DFT results

Formula & System & Method & Remark & Result \\
\hline
bare Co(0001) slab & surface Co atom (bonded to 9 Co, and to Hf of the adsorbate; 0.1 Å below the adsorbate-free surface's top heavy atom) beside the adsorbed product of the step HfCl4 → HfCl3* + Cl*, coverage 1.19 per nm² & r2SCAN ΔSCF on r2SCAN+rVV10 geometries & its lab check passed, but had no case like this; the product may have lower forms; about the mean of a spin-split line & Co 2p3/2 binding energy shift relative to the substrate peak 0.11 eV; Co 2p3/2 initial-state shift vs. the substrate line -0.11 eV; relaxation contribution to the Co 2p3/2 chemical shift with respect to the substrate peak 0.22 eV \\
uncovered (111) face of CoSi2 with a terminal silicon–cobalt–silicon trilayer & surface Co atom (bonded to 7 Si, and to C of the adsorbate; 0.5 Å below the adsorbate-free surface's top heavy atom) beside intact adsorbed acetylacetone (enol), coverage 0.91 per nm² & RPBE ΔSCF on r2SCAN+rVV10 geometries & its lab check passed, but had no case like this & Co 2p3/2 binding energy shift relative to the substrate peak -0.01 eV \\